Relaxed structures from a DFT study of a Si dangling bond (backed by three C) near the interface of SiO2 on 4H-SiC(1-100)

They can include metastable forms and reference structures, such as a clean host or a free molecule. Learned potentials proposed many of the starting structures, and made any amorphous part.

A reaction's end (C80FH4O69Si112, net moment 1 μB), relaxed in HSE06:
266
Lattice="12.3112 0 0 0 10.0772 0 -0.1149 0.7693 25.09" pbc="T T T"
Si 7.629 5.169 0.196
Si 4.531 5.281 0.184
C 7.77 7.075 0.208
C 4.612 7.194 0.166
H 3.042 10.029 0.186
Si 1.484 5.296 0.328
C 1.496 7.185 0.252
Si 10.753 5.147 0.368
C 10.747 7.038 0.379
Si 6.101 2.693 1.15
Si 3.032 2.788 1.131
C 9.155 4.543 1.142
C 6.079 4.579 1.062
Si 3.063 7.763 1.14
Si 6.172 7.772 1.063
Si 9.19 2.698 1.241
Si 12.3 2.65 1.172
C -0.006 4.537 1.188
C 3.039 4.68 1.196
Si 9.219 7.758 1.21
Si 12.285 7.761 1.194
C 3.049 9.632 1.21
C 12.24 9.64 1.209
C 6.173 9.656 1.174
C 9.197 9.654 1.196
Si 4.598 0.205 2.031
C 1.535 2.089 2.04
C 4.555 2.104 2.012
Si 1.505 0.196 2.052
Si 7.67 0.191 2.101
Si 10.728 0.188 2.107
C 7.637 2.087 2.078
C 10.748 2.082 2.083
Si 6.114 5.219 2.881
Si 9.184 5.214 2.924
C 3.058 7.14 2.928
C 6.154 7.118 2.861
Si 12.287 5.202 2.957
Si 3.05 5.253 2.956
C 9.212 7.109 2.959
C 12.29 7.103 2.952
Si 1.518 2.709 3.821
Si 4.574 2.712 3.802
Si 7.655 2.708 3.835
Si 10.746 2.706 3.841
C 1.516 4.598 3.849
C 4.59 4.602 3.811
C 7.647 4.596 3.808
C 10.731 4.593 3.823
Si 1.517 7.749 3.83
Si 7.668 7.737 3.817
Si 10.752 7.733 3.843
Si 4.608 7.754 3.788
C 1.504 9.637 3.829
C 4.599 9.643 3.811
C 7.672 9.625 3.855
C 10.74 9.622 3.861
Si 3.052 0.186 4.702
Si 6.127 0.189 4.711
Si 9.207 0.184 4.737
Si 12.284 0.186 4.725
C 3.048 2.082 4.703
C 6.115 2.082 4.694
C 9.204 2.081 4.72
C 12.286 2.083 4.713
Si 1.508 5.228 5.62
Si 4.59 5.229 5.585
Si 7.66 5.228 5.588
Si 10.738 5.227 5.599
C 1.514 7.122 5.612
C 4.6 7.126 5.575
C 7.67 7.12 5.593
C 10.748 7.117 5.614
Si 3.044 2.707 6.471
Si 6.125 2.706 6.459
Si 9.211 2.708 6.491
Si 12.277 2.709 6.484
C 3.054 4.598 6.497
C 6.121 4.594 6.466
C 9.205 4.597 6.483
C 12.269 4.598 6.499
Si -0.03 7.744 6.504
Si 3.061 7.744 6.483
Si 6.135 7.747 6.473
Si 9.209 7.745 6.491
C -0.03 9.632 6.498
C 3.048 9.633 6.48
C 6.132 9.634 6.482
C 9.215 9.633 6.505
C 4.59 2.079 7.326
C 1.498 2.082 7.355
C 7.665 2.082 7.35
C 10.751 2.09 7.395
Si 1.507 10.264 7.372
Si 4.59 10.262 7.352
Si 7.673 10.266 7.368
Si 10.753 10.268 7.394
Si 6.122 5.227 8.231
C 6.144 7.118 8.243
Si 3.053 5.225 8.281
Si 9.21 5.231 8.26
Si 12.261 5.228 8.28
C -0.038 7.12 8.287
C 3.062 7.119 8.269
C 9.211 7.123 8.267
Si 1.486 2.699 9.122
Si 4.593 2.707 9.076
Si 7.665 2.71 9.115
C 1.488 4.59 9.146
C 7.656 4.597 9.092
Si 1.513 7.745 9.15
Si 4.622 7.733 9.139
Si 7.675 7.751 9.147
C 1.5 9.632 9.15
C 4.596 9.617 9.117
C 7.683 9.635 9.138
Si 10.753 2.715 9.181
C 4.609 4.596 9.165
C 10.727 4.607 9.209
Si 10.731 7.75 9.181
C 10.758 9.64 9.173
C 3.052 2.047 9.905
C 6.112 2.071 9.95
C 9.196 2.082 10.014
Si 3.06 10.229 10
Si 6.128 10.266 9.982
Si 9.218 10.276 10.039
C -0.014 2.1 10.103
Si -0.022 10.272 10.081
Si 7.65 5.238 10.835
Si 1.478 5.238 10.912
C 1.516 7.128 10.925
C 4.666 7.115 10.925
C 7.68 7.136 10.931
Si 4.645 5.222 10.973
Si 10.716 5.26 11.014
C 10.709 7.153 10.988
Si 3.033 2.704 11.598
Si 6.066 2.679 11.696
C 3.03 4.59 11.733
C 6.144 9.677 11.747
Si 9.213 2.688 11.782
C 6.208 4.551 11.847
C 9.118 4.566 11.776
Si 3.108 7.695 11.767
Si -0.031 7.764 11.802
Si 6.175 7.804 11.827
C 3.066 9.566 11.781
C 9.223 9.699 11.828
Si -0.013 2.754 11.918
C -0.048 4.651 11.922
Si 9.173 7.823 11.867
C -0.019 9.628 11.879
C 1.616 2.052 12.644
C 4.516 2.103 12.575
C 7.604 2.12 12.621
Si 4.588 10.291 12.617
C 10.735 2.09 12.706
Si 1.569 10.223 12.684
Si 7.649 10.328 12.653
Si 10.763 10.295 12.788
O 8.693 4.939 13.131
O 3.279 6.923 13.218
O 12.237 7.104 13.3
Si 2.983 5.335 13.437
Si 7.148 4.463 13.502
O 6.385 7.505 13.454
O 8.966 7.573 13.496
Si 0.078 5.511 13.61
H 10.67 2.479 13.731
O 2.122 2.526 13.925
O 7.322 2.835 13.867
Si 3.759 2.78 14.114
O 1.56 5.247 14.179
O 1.737 9.72 14.213
O 7.601 9.733 14.169
O 3.997 4.404 14.306
Si 7.655 8.107 14.329
O 10.82 9.84 14.36
O 11.389 5.106 14.806
O 6.632 5.106 14.85
H 7.858 2.279 15.381
O 4.207 2.09 15.475
O 2.787 7.746 15.741
Si 1.759 9.006 15.66
O 7.658 7.835 15.919
O 0.233 8.533 15.944
Si 11.185 9.426 15.891
F 8.212 2.089 16.228
O 11.072 3.094 16.424
Si 11.35 4.682 16.368
Si 6.102 5.171 16.376
O 5.071 6.42 16.436
O 9.955 8.691 16.602
O 2.285 10.102 16.744
O 11.537 0.619 16.801
Si 3.987 7.536 16.823
Si 4.199 2.843 16.912
O 5.476 3.801 16.954
O 2.951 3.85 17.091
O 0.459 4.936 17.143
O 10.129 5.425 17.095
O 4.625 9.032 17.076
O 7.417 5.293 17.246
Si 8.509 8.357 17.24
Si 11.704 2.039 17.468
O 0.939 2.428 17.74
Si 3.595 10.153 17.708
Si 1.536 3.929 17.845
O 4.184 1.572 17.917
Si 8.795 5.526 18.003
O 7.765 9.615 17.983
O 3.268 7.114 18.216
O 8.691 7.136 18.325
O 11.025 2.156 18.921
O 8.856 4.371 19.152
O 3.202 9.604 19.18
O 1.821 4.345 19.378
Si 8.006 10.208 19.505
Si 3.34 8.028 19.554
O 9.577 9.798 19.641
O 7.873 1.787 19.799
O 4.812 7.781 20.158
Si 8.541 3.254 20.314
O 11.699 8.185 20.363
Si 11.271 2.182 20.52
O 2.083 7.636 20.46
O 7.003 9.323 20.485
Si 10.668 9.393 20.755
Si 1.206 4.354 20.871
O 11.524 0.668 21.044
O 0.188 3.107 21.002
O 9.897 2.811 21.086
O 0.403 5.758 21.055
Si 0.618 7.365 21.071
Si 6.104 8.076 21.076
O 6.926 6.685 21.256
O 7.775 4.189 21.441
O 2.426 4.153 21.955
O 9.688 8.982 21.964
Si 7.794 5.652 22.169
O 9.232 6.433 22.361
O 5.483 8.352 22.537
O 0.636 7.905 22.582
Si 9.376 7.895 23.081
O 2.938 8.983 23.141
Si 2.738 4.514 23.501
Si 4.476 8.937 23.628
O 7.314 5.473 23.723
Si 1.408 8.798 23.66
O 0.764 10.305 23.704
O 4.088 5.423 23.767
O 4.972 10.498 23.758
O 7.651 0.904 23.882
O 10.495 0.872 23.915
O 1.456 5.425 23.922
O 8.006 8.243 23.927
H 10.689 5.499 24.048
O 10.648 8.114 24.065
Si 11.983 1.039 24.583
Si 6.176 1.121 24.572
Si 9.072 1.21 24.622
O 2.858 3.269 24.577
O -0.091 2.655 24.785
O 5.963 2.727 24.764
O 9.084 2.829 24.832

A reaction's end (C80FH4O69Si112, net moment 1 μB), relaxed in HSE06:
266
Lattice="12.3112 0 0 0 10.0772 0 -0.1149 0.7693 25.09" pbc="T T T"
Si 7.629 5.17 0.198
Si 4.533 5.282 0.184
C 7.77 7.074 0.208
C 4.614 7.195 0.163
H 3.042 10.03 0.184
Si 1.485 5.296 0.327
C 1.497 7.186 0.25
Si 10.753 5.148 0.366
C 10.747 7.039 0.376
Si 6.103 2.693 1.15
Si 3.033 2.787 1.131
C 9.156 4.543 1.139
C 6.08 4.579 1.06
Si 3.064 7.764 1.141
Si 6.172 7.773 1.065
Si 9.191 2.698 1.24
Si 12.3 2.651 1.171
C -0.006 4.538 1.184
C 3.04 4.681 1.192
Si 9.22 7.758 1.21
Si 12.286 7.762 1.193
C 3.05 9.632 1.207
C 12.241 9.64 1.207
C 6.175 9.656 1.173
C 9.198 9.654 1.195
Si 4.599 0.205 2.031
C 1.535 2.089 2.036
C 4.556 2.104 2.01
Si 1.506 0.196 2.051
Si 7.671 0.191 2.102
Si 10.729 0.188 2.108
C 7.638 2.087 2.077
C 10.749 2.082 2.081
Si 6.115 5.219 2.881
Si 9.184 5.214 2.924
C 3.059 7.14 2.925
C 6.154 7.118 2.86
C 12.29 7.103 2.949
Si 12.287 5.203 2.956
Si 3.05 5.253 2.955
C 9.213 7.109 2.957
Si 1.518 2.708 3.819
Si 4.575 2.711 3.802
Si 7.656 2.707 3.835
Si 10.746 2.705 3.841
C 1.516 4.598 3.845
C 4.59 4.602 3.809
C 7.648 4.595 3.806
C 10.731 4.592 3.82
Si 1.518 7.749 3.829
Si 7.668 7.737 3.818
Si 10.752 7.733 3.843
Si 4.609 7.754 3.788
C 1.505 9.637 3.826
C 4.6 9.642 3.808
C 7.673 9.625 3.853
C 10.741 9.622 3.86
Si 3.052 0.186 4.701
Si 6.127 0.188 4.711
Si 9.209 0.183 4.738
Si 12.285 0.186 4.726
C 3.048 2.082 4.699
C 6.116 2.081 4.692
C 9.204 2.08 4.719
C 12.287 2.083 4.71
Si 1.508 5.228 5.617
Si 4.591 5.229 5.585
Si 7.661 5.227 5.588
Si 10.739 5.226 5.598
C 1.513 7.122 5.608
C 4.601 7.125 5.574
C 7.67 7.118 5.592
C 10.748 7.116 5.613
Si 3.044 2.706 6.469
Si 6.127 2.703 6.46
Si 9.21 2.704 6.492
Si 12.278 2.707 6.481
C 3.054 4.597 6.493
C 6.122 4.591 6.464
C 9.205 4.594 6.481
C 12.27 4.597 6.496
Si -0.029 7.745 6.503
Si 3.06 7.745 6.481
Si 6.136 7.747 6.474
Si 9.209 7.745 6.493
C -0.029 9.632 6.498
C 3.049 9.632 6.477
C 6.131 9.633 6.478
C 9.217 9.632 6.503
C 4.588 2.078 7.321
C 1.498 2.079 7.353
C 7.665 2.076 7.352
C 10.753 2.088 7.389
Si 1.508 10.261 7.373
Si 4.591 10.26 7.353
Si 7.674 10.256 7.368
Si 10.751 10.266 7.398
Si 6.121 5.225 8.23
C 6.143 7.114 8.242
Si 3.053 5.226 8.277
Si 9.211 5.228 8.259
Si 12.261 5.23 8.277
C -0.037 7.122 8.286
C 3.061 7.12 8.266
C 9.214 7.118 8.266
Si 1.486 2.697 9.12
Si 4.59 2.707 9.07
Si 7.666 2.706 9.12
C 1.489 4.589 9.143
C 7.656 4.595 9.091
Si 1.513 7.745 9.146
Si 4.623 7.739 9.133
Si 7.677 7.747 9.14
C 4.604 9.622 9.117
C 7.684 9.62 9.131
Si 10.758 2.716 9.174
C 4.606 4.594 9.159
C 10.731 4.606 9.203
Si 10.73 7.756 9.177
C 1.501 9.63 9.155
C 10.748 9.643 9.177
C 3.051 2.046 9.903
C 6.104 2.076 9.95
C 9.207 2.091 10.01
Si 3.064 10.229 9.995
Si 6.159 10.275 9.995
C -0.013 2.098 10.101
Si -0.029 10.271 10.078
Si 9.186 10.291 10.063
Si 7.647 5.231 10.835
Si 1.478 5.233 10.907
C 1.518 7.124 10.926
C 4.66 7.106 10.916
C 7.682 7.132 10.936
Si 4.643 5.216 10.964
Si 10.717 5.252 11.007
C 10.716 7.141 10.982
Si 3.029 2.698 11.596
Si 6.064 2.683 11.694
C 3.03 4.584 11.73
Si 9.205 2.687 11.776
C 6.2 4.553 11.848
C 9.118 4.566 11.776
Si 3.111 7.691 11.763
Si -0.031 7.76 11.801
Si 6.163 7.793 11.811
C 3.075 9.567 11.793
C 6.099 9.646 11.755
C 9.262 9.66 11.845
Si -0.018 2.748 11.912
C -0.048 4.644 11.919
Si 9.19 7.809 11.857
C -0.015 9.623 11.877
Si 7.658 10.397 12.409
C 1.61 2.051 12.642
C 4.51 2.082 12.578
C 7.596 2.134 12.617
Si 4.585 10.287 12.593
C 10.73 2.081 12.703
Si 1.565 10.225 12.676
Si 10.774 10.285 12.79
O 8.687 4.947 13.129
O 3.282 6.92 13.216
O 12.229 7.097 13.302
Si 2.983 5.333 13.429
Si 7.149 4.438 13.508
O 6.391 7.505 13.455
O 8.98 7.583 13.511
Si 0.078 5.503 13.602
H 10.664 2.474 13.726
O 2.115 2.526 13.925
O 7.308 2.83 13.888
Si 3.752 2.78 14.108
F 4.692 9.824 14.127
O 1.561 5.248 14.177
O 1.717 9.724 14.21
O 7.632 9.75 14.165
O 3.998 4.404 14.303
Si 7.661 8.024 14.322
O 10.824 9.85 14.377
O 6.642 5.139 14.842
O 11.391 5.088 14.804
H 7.028 10.218 14.76
O 4.193 2.11 15.483
O 2.798 7.755 15.742
Si 1.774 9.015 15.654
O 7.643 7.877 15.923
Si 11.201 9.426 15.895
O 0.249 8.542 15.966
Si 11.342 4.682 16.366
Si 6.106 5.174 16.364
O 5.083 6.428 16.448
O 11.025 3.098 16.457
O 9.963 8.679 16.594
O 2.299 10.112 16.737
O 11.506 0.622 16.821
Si 3.992 7.543 16.827
Si 4.197 2.857 16.915
O 5.489 3.801 16.95
O 2.958 3.871 17.113
O 0.45 4.931 17.142
O 10.128 5.448 17.09
O 4.638 9.037 17.095
O 7.428 5.29 17.234
Si 8.526 8.363 17.25
Si 11.702 2.043 17.479
O 0.94 2.43 17.714
Si 3.6 10.162 17.711
Si 1.532 3.933 17.847
O 4.196 1.581 17.919
Si 8.797 5.531 18.002
O 7.791 9.653 17.957
O 3.264 7.121 18.215
O 8.678 7.143 18.329
O 11.041 2.162 18.938
O 8.863 4.368 19.142
O 3.196 9.613 19.181
O 1.801 4.336 19.384
Si 8.013 10.215 19.507
Si 3.335 8.036 19.553
O 9.581 9.795 19.637
O 7.881 1.795 19.783
O 4.809 7.788 20.152
Si 8.544 3.263 20.318
O 11.695 8.184 20.364
Si 11.274 2.184 20.54
O 2.078 7.639 20.457
O 7.001 9.323 20.459
Si 10.667 9.391 20.762
Si 1.203 4.356 20.884
O 0.186 3.108 21.029
O 11.519 0.666 21.054
O 9.893 2.813 21.093
O 0.4 5.761 21.059
Si 0.616 7.367 21.076
Si 6.099 8.08 21.072
O 6.924 6.691 21.249
O 7.771 4.199 21.431
O 2.431 4.159 21.954
O 9.675 8.983 21.96
Si 7.791 5.661 22.17
O 9.23 6.438 22.353
O 5.484 8.364 22.53
O 0.635 7.911 22.582
Si 9.372 7.896 23.082
O 2.939 8.984 23.137
Si 2.743 4.517 23.504
Si 4.477 8.941 23.629
O 7.313 5.477 23.72
Si 1.411 8.801 23.663
O 0.765 10.308 23.701
O 4.092 5.426 23.764
O 4.974 10.501 23.755
O 7.652 0.904 23.879
O 10.495 0.873 23.912
O 1.459 5.428 23.918
O 8.001 8.24 23.924
H 10.688 5.503 24.045
O 10.646 8.116 24.061
Si 11.983 1.041 24.583
Si 6.178 1.122 24.573
Si 9.073 1.21 24.623
O 2.86 3.27 24.574
O -0.091 2.657 24.782
O 5.965 2.728 24.762
O 9.084 2.83 24.83

A reaction's end (C80FH4O69Si112, net moment 1 μB), relaxed in r2SCAN:
266
Lattice="12.3112 0 0 0 10.0772 0 -0.1149 0.7693 25.09" pbc="T T T"
Si 7.623 5.166 0.187
Si 4.53 5.278 0.172
C 7.76 7.071 0.202
C 1.49 7.183 0.235
C 4.606 7.192 0.151
H 3.035 10.03 0.17
Si 10.749 5.144 0.347
Si 1.479 5.293 0.31
C 10.742 7.036 0.368
Si 6.096 2.692 1.136
Si 3.028 2.782 1.121
C 9.153 4.541 1.125
C 6.075 4.576 1.051
Si 3.056 7.763 1.128
Si 6.162 7.773 1.053
Si 9.185 2.697 1.224
Si 12.295 2.651 1.156
C 12.3 4.537 1.171
C 3.035 4.676 1.181
Si 9.213 7.759 1.196
Si 12.281 7.761 1.181
C 3.043 9.631 1.194
C 12.234 9.639 1.189
C 6.167 9.656 1.157
C 9.192 9.654 1.176
Si 1.498 0.195 2.039
Si 4.592 0.204 2.02
C 1.528 2.088 2.027
C 4.551 2.102 2.002
Si 7.664 0.19 2.088
Si 10.723 0.186 2.094
C 7.633 2.086 2.066
C 10.743 2.081 2.07
Si 6.109 5.218 2.874
Si 9.179 5.212 2.914
Si 12.282 5.201 2.946
Si 3.045 5.251 2.945
C 3.053 7.139 2.915
C 6.147 7.117 2.851
C 9.206 7.109 2.946
C 12.284 7.102 2.939
Si 1.512 2.707 3.813
Si 4.57 2.709 3.797
Si 7.65 2.705 3.828
Si 10.74 2.703 3.833
C 1.51 4.596 3.838
C 4.584 4.6 3.803
C 7.643 4.594 3.8
C 10.726 4.591 3.814
Si 1.511 7.748 3.822
Si 7.662 7.736 3.811
Si 10.746 7.732 3.836
Si 4.601 7.753 3.782
C 1.498 9.636 3.818
C 4.593 9.641 3.801
C 7.667 9.624 3.844
C 10.735 9.621 3.85
Si 3.046 0.184 4.697
Si 6.121 0.186 4.707
Si 9.202 0.181 4.734
Si 12.278 0.184 4.722
C 3.042 2.081 4.697
C 6.11 2.08 4.69
C 9.198 2.079 4.716
C 12.281 2.082 4.707
Si 1.502 5.226 5.614
Si 4.585 5.227 5.582
Si 7.655 5.225 5.585
Si 10.733 5.224 5.596
C 1.507 7.12 5.604
C 4.594 7.123 5.57
C 7.664 7.117 5.588
C 10.742 7.115 5.608
Si 3.038 2.704 6.47
Si 6.121 2.701 6.461
Si 9.204 2.702 6.493
Si 12.272 2.705 6.482
C 3.048 4.595 6.493
C 6.116 4.59 6.464
C 9.199 4.593 6.482
C 12.265 4.595 6.496
Si 3.053 7.743 6.48
Si 6.13 7.745 6.474
Si 9.202 7.744 6.492
Si 12.276 7.743 6.502
C 3.042 9.631 6.476
C 6.125 9.632 6.477
C 9.21 9.631 6.501
C 12.276 9.63 6.497
C 4.582 2.076 7.326
C 1.492 2.078 7.358
C 7.659 2.075 7.357
C 10.746 2.086 7.393
Si 1.502 10.259 7.375
Si 4.585 10.258 7.355
Si 7.667 10.255 7.372
Si 10.744 10.264 7.401
Si 6.115 5.222 8.234
C 6.137 7.112 8.245
Si 3.048 5.224 8.28
Si 9.204 5.226 8.263
Si 12.257 5.227 8.28
C 3.055 7.118 8.268
C 9.207 7.116 8.269
C 12.268 7.12 8.288
Si 1.48 2.695 9.129
Si 4.584 2.704 9.079
Si 7.66 2.704 9.128
C 1.484 4.587 9.15
C 7.649 4.593 9.1
Si 4.616 7.736 9.138
Si 7.67 7.744 9.146
C 4.597 9.62 9.124
C 7.676 9.618 9.138
Si 10.751 2.713 9.181
C 4.599 4.591 9.165
C 10.726 4.604 9.208
Si 1.507 7.743 9.152
Si 10.724 7.754 9.182
C 1.495 9.628 9.16
C 10.74 9.641 9.183
C 3.045 2.045 9.917
C 6.098 2.075 9.964
C 9.201 2.088 10.022
Si 3.058 10.226 10.004
Si 6.152 10.272 10.008
C -0.02 2.096 10.112
Si -0.035 10.269 10.085
Si 9.178 10.287 10.075
Si 7.64 5.228 10.847
Si 1.476 5.23 10.917
C 1.513 7.122 10.935
C 4.651 7.103 10.924
C 7.676 7.128 10.946
Si 4.636 5.213 10.976
Si 10.715 5.249 11.015
C 10.711 7.138 10.992
Si 3.023 2.695 11.613
Si 6.058 2.68 11.712
C 3.025 4.58 11.748
Si 9.199 2.682 11.792
C 9.116 4.559 11.779
Si 3.104 7.689 11.777
Si -0.036 7.759 11.812
Si 6.153 7.784 11.822
C 3.067 9.564 11.806
C 6.09 9.637 11.77
Si -0.027 2.747 11.929
C -0.052 4.643 11.931
C 6.194 4.55 11.865
Si 9.186 7.8 11.872
C -0.022 9.621 11.886
C 9.255 9.651 11.86
Si 7.651 10.384 12.428
C 4.505 2.073 12.596
C 7.591 2.119 12.621
Si 4.577 10.277 12.612
C 1.601 2.044 12.653
C 10.723 2.076 12.721
Si 1.557 10.22 12.688
Si 10.767 10.278 12.803
O 8.685 4.945 13.152
O 3.277 6.919 13.234
O 12.23 7.1 13.318
Si 7.145 4.435 13.53
Si 2.982 5.328 13.451
O 6.374 7.488 13.468
O 8.973 7.572 13.53
Si 0.074 5.5 13.615
H 10.654 2.47 13.745
O 7.293 2.829 13.921
O 2.112 2.514 13.959
Si 3.754 2.767 14.129
F 4.675 9.802 14.147
O 1.555 5.241 14.199
O 1.701 9.716 14.222
O 7.62 9.732 14.187
O 4 4.395 14.325
Si 7.647 7.999 14.342
O 10.818 9.833 14.388
O 11.371 5.085 14.804
H 7.005 10.2 14.777
O 6.65 5.148 14.865
O 4.204 2.087 15.499
O 2.794 7.744 15.743
Si 1.762 9.002 15.664
O 7.624 7.847 15.944
Si 11.192 9.406 15.908
O 0.24 8.519 15.98
Si 11.327 4.679 16.368
Si 6.105 5.167 16.386
O 11.009 3.092 16.46
O 5.078 6.421 16.462
O 9.95 8.656 16.6
O 2.283 10.105 16.748
O 11.495 0.606 16.833
Si 3.985 7.535 16.834
Si 4.191 2.848 16.927
O 5.487 3.789 16.964
O 2.951 3.869 17.097
O 0.441 4.93 17.135
O 10.119 5.456 17.094
O 4.628 9.033 17.108
O 7.421 5.279 17.269
Si 8.513 8.349 17.262
Si 11.691 2.035 17.481
O 0.933 2.423 17.709
Si 3.583 10.156 17.727
Si 1.525 3.929 17.837
O 4.172 1.579 17.942
Si 8.797 5.528 18.024
O 7.775 9.648 17.953
O 3.246 7.107 18.217
O 8.67 7.141 18.359
O 11.031 2.161 18.943
O 8.889 4.36 19.16
O 3.175 9.598 19.195
O 1.797 4.333 19.374
Si 8.016 10.207 19.502
Si 3.326 8.017 19.56
O 9.59 9.788 19.609
O 7.887 1.787 19.783
O 4.811 7.777 20.142
Si 8.556 3.247 20.329
O 11.688 8.156 20.342
Si 11.278 2.163 20.545
O 2.079 7.602 20.473
O 7.01 9.312 20.461
Si 10.669 9.373 20.74
Si 1.201 4.34 20.877
O 0.198 3.081 21.03
O 11.533 10.717 21.043
O 9.899 2.786 21.115
O 0.38 5.736 21.062
Si 0.603 7.343 21.072
Si 6.104 8.065 21.065
O 6.929 6.673 21.23
O 7.774 4.178 21.439
O 2.439 4.149 21.938
O 9.665 8.979 21.935
Si 7.794 5.649 22.161
O 9.235 6.429 22.341
O 5.488 8.341 22.526
O 0.609 7.903 22.574
Si 9.369 7.894 23.065
O 2.932 8.961 23.108
Si 2.743 4.509 23.488
Si 1.402 8.793 23.645
Si 4.47 8.928 23.613
O 4.094 5.42 23.749
O 7.306 5.472 23.71
O 0.767 10.307 23.681
O 4.961 10.494 23.734
O 7.643 0.899 23.854
O 10.491 0.871 23.884
O 1.456 5.423 23.899
O 7.992 8.242 23.898
H 10.691 5.496 24.027
O 10.646 8.13 24.04
Si 11.98 1.039 24.562
Si 6.168 1.117 24.553
Si 9.067 1.206 24.598
O 2.857 3.261 24.561
O 5.957 2.727 24.744
O -0.096 2.658 24.763
O 9.077 2.828 24.811
